DFT results

Formula & Case & Functional & Remark & Result \\
\hline
Al(CH3)Cl adsorbed on Al/Co-terminated CoAl(110) & - & r2SCAN+rVV10//rev-vdW-DF2 & the same calculation in rev-vdW-DF2 missed its lab check; the slab's lower magnetic state isn't used & formation energy w.r.t. Al(s) + CH$_{4}$(g) + HCl(g) + H$_{2}$(g) -2.37 eV \\
C(C)CCHCHCHCH ring adsorbed on Ru(10$\bar{1}$5) & - & RPBE//rev-vdW-DF2 & the same calculation in rev-vdW-DF2 missed its lab check & E$_{f}$ (vs. CH$_{4}$(g), H$_{2}$(g)) 8.30 eV \\
O$_{2}$ interstitial in amorphous InGaZnO$_{4}$ & void-adjacent site where it sits as triplet O$_{2}$ in charge state 0, neither O bonded to a metal, E$_{F}$ at the CBM, relative to O$_{2}$ gas & r2SCAN & a learned potential made the glass; not checked against measurements, and a related check on crystals missed; without dispersion; one site in one model & E$_{f}$ (q = 0) 0.66 eV; E$_{f}$ (q = -1) -0.14 eV; E$_{f}$ (q = -2) -0.09 eV \\
adsorbed Si atom on Si-precovered Mo(110), precoverage 10.7 × 10¹⁴ cm⁻² & slab cell with a surface area of 1.12 nm² & rev-vdW-DF2 & this method missed its lab check on clean surfaces; an adsorbed state may be short-lived & E$_{f}$ (vs. SiH$_{4}$(g), H$_{2}$(g)) -0.79 eV; shift in adsorption energy vs. the clean surface (positive if weaker) 0.37 eV \\
Mo(OH)Cl4 adsorbed on Si-terminated tetragonal MoSi2(112) & - & optB88-vdW//rev-vdW-DF2 & the same calculation in rev-vdW-DF2 missed its lab check & formation energy w.r.t. Mo(s) + HCl(g) + H$_{2}$O(g) + H$_{2}$(g) -4.57 eV \\
RhCl2 adsorbed on Rh(111) precovered with 9.9 O per nm² & 1.01 nm² cell & rev-vdW-DF2 & this method missed its lab check on clean surfaces; the layer rearranges into a higher form than its reference, and a lower one may exist; the search may have missed a lower arrangement of the layer & ΔE$_{f}$ (vs. Rh(s), HCl(g), H$_{2}$(g)) 0.51 eV; shift in adsorption energy vs. the clean surface (positive if weaker) 1.77 eV \\
adsorbed N atom on Ir(211) & - & optB88-vdW//rev-vdW-DF2 & the same calculation in rev-vdW-DF2 missed its lab check & E$_{f}$ (vs. NH$_{3}$(g), H$_{2}$(g)) 0.17 eV \\
CH$_{3}$NH adsorbate on a Ni/Si-terminated NiSi(010) slab (bulk axes b < a < c) & - & r2SCAN+rVV10//rev-vdW-DF2 & the same calculation in rev-vdW-DF2 missed its lab check & formation energy taking CH$_{4}$(g), NH$_{3}$(g) and H$_{2}$(g) as reference states -0.24 eV \\
SiFI adsorbed on Si-terminated C49-TiSi2(021) (axes a < c < b) & - & optB88-vdW//rev-vdW-DF2 & the same calculation in rev-vdW-DF2 missed its lab check & formation energy (gas-phase reference states: HF, SiH$_{4}$, HI, H$_{2}$) -2.73 eV \\
an O vacancy near the interface of amorphous HfO2 on amorphous InGaZn4O7 & 0.9 Å into the amorphous InGaZn4O7 from interface 2, at a site bonded to 1 Hf + 1 In + 2 Zn, Fermi level at the VBM of amorphous InGaZn4O7, against O2 molecules & HSE06 & one site in one model; a nearby site is lower; a lower state of another sort isn't counted; not converged with the cell's size; a lower structure may be missing; not checked against measurements & E$_{f}$ (q = +2) 0.34 eV \\
H$_{2}$ interstitial in amorphous In$_{2}$O$_{3}$ & averaged over sites adjacent to voids, E$_{F}$ at the CBM, relative to H$_{2}$ gas & HISS & a learned potential made the glass; not checked against measurements & ΔE$_{f}$ of undissociated H$_{2}$ in the 0 charge state 0.18 eV \\